bare NiSi(010), in the setting Pnma, whose b is the shortest axis, surface Ni atom (bonded to 4 Si, and to C of the adsorbate; 0.3 Å above the adsorbate-free surface's top heavy atom; one of 2 alike) beside intact adsorbed W(CO)6, coverage 0.89 per nm²
functional: r2SCAN ΔSCF on r2SCAN+rVV10 geometries
remark: its lab check passed, but had no case like this; the thin slab distorts; the surface is metastable, as it has a lower form; a bond of the surface opens
Ni 2p3/2 binding energy shift relative to the substrate peak: -0.36 eV
Ni 2p3/2 initial-state shift vs. the substrate line: -0.37 eV
final-state (screening) contribution to the Ni 2p3/2 binding energy shift from the substrate line: 0.01 eV